At the PBEsol level, the (11-20) surface of MgZrSb2 in R-3m (6.0 Å film) shows a DOS near E$_F$ (about ±0.2 eV) of 0.799 states/eV per atom.

At the PBEsol level, IrPd$_2$NiGe$_2$(001) in P$\bar{4}$m2 (thickness t = 6.4 Å) shows a DOS near E$_F$ (about ±0.2 eV) of 0.713 states/eV per atom.

At the PBE level, hexagonal close-packed aluminum(0001) (thickness t = 11.7 Å) (remark: doubtful) shows a DOS near E$_F$ (about ±0.2 eV) of 0.418 states/eV per atom.

At the r2SCAN level, B2 nickel monoaluminide(110) in Pm$\bar{3}$m (thickness t = 12.1 Å) shows a DOS near E$_F$ (about ±0.2 eV) of 0.461 states/eV per atom.

At the PBE level, Hf$_2$MnCo in P4/mmm shows a DOS near E$_F$ (about ±0.2 eV) of 0.575 states/eV per atom and an avg. Fermi velocity v$_F$ of 2.766 10⁵ m/s.

At the PBE level, a (10$\bar{1}$0)-oriented film of Nb$_2$C (niobium subcarbide) (≈8 Å thick, Nb → W substitution at the outermost Nb sites) shows a DOS near E$_F$ (about ±0.2 eV) of 0.749 states/eV per atom.

At the LDA level, a (001)-oriented film of AuGa (≈9 Å thick, Ga → In substitution at the outermost Ga sites) (remark: doubtful) shows a DOS near E$_F$ (about ±0.2 eV) of 0.383 states/eV per atom.

At the revPBE level, the (0001) surface of Cu2Al3 in P-3m1 (10.1 Å film) (remark: doubtful: the k-mesh, or the interpolation on it, may be too coarse) shows a DOS near E$_F$ (about ±0.2 eV) of 0.426 states/eV per atom.

According to RPBE, the (110) surface of Ti2HfCN2 in I4/mmm (4.4 Å film) has a DOS near E$_F$ (about ±0.2 eV) of 0.430 states/eV per atom.

According to PBEsol, the (001) surface of Sr in Im-3m (21.0 Å film) (remark: doubtful) has a DOS near E$_F$ (about ±0.2 eV) of 1.305 states/eV per atom.

At the RPBE level, the (100) surface of FeCoTe2 in Imm2 (5.9 Å film) (remark: doubtful) shows a DOS near E$_F$ (about ±0.2 eV) of 0.759 states/eV per atom, a spin polarization near the Fermi level of -4.39 % and a maximum spin magnetic moment on a single atom of 2.095 μB.

At the PBE+D3(BJ) level, TaSe$_2$ (tantalum diselenide) in P6$_3$/mmc shows a DOS near E$_F$ (about ±0.2 eV) of 0.815 states/eV per atom.

At the PBEsol level, Ni$_3$Sn$_2$(100) in Pnma (thickness t = 3.5 Å) shows a DOS near E$_F$ (about ±0.2 eV) of 0.769 states/eV per atom.

According to PBE, the (001) face of NiB (nickel monoboride) in Cmcm (thickness t = 4.5 Å) has a DOS near E$_F$ (about ±0.2 eV) of 0.347 states/eV per atom.

According to PBE, an ultrathin sheet of 1T-PtSSe (4-layer stack) (remark: doubtful) has a DOS near E$_F$ (about ±0.2 eV) of 0.147 states/eV per atom.

At the LDA+SOC level, a (0001)-oriented film of Mg$_3$Au (≈8 Å thick, Mg → Hg substitution at the outermost Mg sites) shows a DOS near E$_F$ (about ±0.2 eV) of 0.399 states/eV per atom.

At the PBEsol level, the (010) face of FeSb$_2$ (iron diantimonide) in Pnnm (thickness t = 6.4 Å) (remark: doubtful) shows a DOS near E$_F$ (about ±0.2 eV) of 0.682 states/eV per atom.

At the PBE+D3(BJ) level, an ultrathin sheet of orthorhombic arsenic (3-layer stack) shows a DOS near E$_F$ (about ±0.2 eV) of 0.074 states/eV per atom.

According to PBEsol, the (001) face of Fe$_2$As (diiron arsenide) in P4/nmm (thickness t = 17.3 Å) has a DOS near E$_F$ (about ±0.2 eV) of 0.901 states/eV per atom, a spin polarization near the Fermi level of -59.21 % and a maximum spin magnetic moment on a single atom of 2.486 μB.

According to PBEsol, SnAl$_2$(11$\bar{2}$0) in P6$_2$22 (thickness t = 11.2 Å) (remark: doubtful) has a DOS near E$_F$ (about ±0.2 eV) of 0.426 states/eV per atom.

According to PBE, the (110) face of CrSi$_2$ (chromium disilicide) in I4/mmm (thickness t = 10.8 Å) (remark: doubtful) has a DOS near E$_F$ (about ±0.2 eV) of 0.619 states/eV per atom.

According to LDA, the (100) surface of PdAuSn8 in C222 (9.9 Å film) has a DOS near E$_F$ (about ±0.2 eV) of 0.524 states/eV per atom.

According to PBEsol, a (111)-oriented film of Be$_2$B (diberyllium boride) (≈11 Å thick, Be → Ti substitution at the outermost Be sites) has a DOS near E$_F$ (about ±0.2 eV) of 0.407 states/eV per atom, a spin polarization near the Fermi level of 37.31 % and a maximum spin magnetic moment on a single atom of 0.512 μB.

According to RPBE, L10 NiFe(101) (thickness t = 12.1 Å) has a DOS near E$_F$ (about ±0.2 eV) of 0.756 states/eV per atom, a spin polarization near the Fermi level of -55.97 % and a maximum spin magnetic moment on a single atom of 2.787 μB.

At the PBE level, the (001) surface of CoGa2 in P4/mmm (22.8 Å film) shows a DOS near E$_F$ (about ±0.2 eV) of 0.541 states/eV per atom.

According to PBE, the (001) surface of ZrSi2 in Cmcm (5.5 Å film) (remark: doubtful) has a DOS near E$_F$ (about ±0.2 eV) of 0.474 states/eV per atom.

According to r2SCAN, Hf$_2$Ti$_2$NbN$_5$ in Imm2 has a DOS near E$_F$ (about ±0.2 eV) of 0.416 states/eV per atom.

According to PBEsol, Ti$_2$WSi$_6$(100) in C2/m (thickness t = 8.1 Å) has a DOS near E$_F$ (about ±0.2 eV) of 0.469 states/eV per atom.

According to revPBE, C54 titanium disilicide(010) in Fddd (thickness t = 6.2 Å) has a DOS near E$_F$ (about ±0.2 eV) of 0.601 states/eV per atom.

According to PBEsol, NbReSi in P$\bar{6}$2m has a DOS near E$_F$ (about ±0.2 eV) of 0.688 states/eV per atom.

At the PBE level, CrNiTe$_2$(010) in Imm2 (thickness t = 5.7 Å) shows a DOS near E$_F$ (about ±0.2 eV) of 0.803 states/eV per atom, a spin polarization near the Fermi level of 18.90 % and a maximum spin magnetic moment on a single atom of 3.689 μB.

At the LDA level, an ultrathin sheet of Fe$_2$VSe$_4$ in C2/m (thickness 1 layer) shows a DOS near E$_F$ (about ±0.2 eV) of 0.875 states/eV per atom, a spin polarization near the Fermi level of -18.15 % and a maximum spin magnetic moment on a single atom of 2.140 μB.